Calculated properties

According to DD-PBE0 on HSE06 geometries, Ru_In in bixbyite In2O3 (Ia-3, No. 206) (charge +1, spin 1, on the In site with 6 O at a mean 2.18 Å, about Ci symmetry, nucleus: In with 6 O at 2.12 to 2.30 Å, 3.34 Å from the atom with the most spin, mean of 2 alike) has a quadrupole coupling eQVzz/h of ¹¹⁵In of 171 MHz and a net spin on the atom (in its Voronoi cell) of 0.009 electrons.